DFT results

CsAlH4 (#216) by PET-OMAD-S (machine-learned potential) → shear modulus (VRH average) 4.91 GPa, VRH Young's modulus 12.26 GPa, single-crystal elastic constant C11 19.96 GPa, single-crystal elastic constant C12 2.20 GPa, single-crystal elastic constant C44 3.23 GPa, νH 0.248
YNiHgSi2 (#119) by HISS → near-Fermi-level density of states (DOS, window half-width ≈ 0.2 eV) 0.176 states/eV per atom
SrCaCl2 (R-3m) by HSE06 → shear modulus (VRH average) 7.42 GPa, VRH Young's modulus 20.19 GPa, single-crystal elastic constant C11 34.93 GPa, single-crystal elastic constant C12 15.33 GPa, single-crystal elastic constant C13 21.37 GPa, single-crystal elastic constant C33 31.41 GPa
VCu (#221) by AM05+SOC → near-Fermi-level density of states (DOS, window half-width ≈ 0.2 eV) 1.072 states/eV per atom